Simulation summary

an oxygen vacancy near the a-SiO2/β-Ga2O3(-201) interface (a-SiO2 side, 3.0 Å from interface 1, site with 2 Si nearest neighbors) was studied in TASK (remark: one site in one model; a metastable level in HSE06; the same calculation in HSE06 missed its lab check), where its transition level above valence band of β-Ga2O3 (+1/0) equals 0.94 eV. the oxygen vacancy with an added sulfur atom near the interface of amorphous Al2O3 deposited on β-Ga2O3(-201) (1.1 Å deep, β-Ga2O3 side of interface 1) was studied in TASK (remark: one site in one model; a metastable level in HSE06; the same calculation in HSE06 missed its lab check), where its transition level above valence band of β-Ga2O3 (+2/+1) equals 0.50 eV and its transition level above valence band of β-Ga2O3 (+1/0) equals 0.89 eV.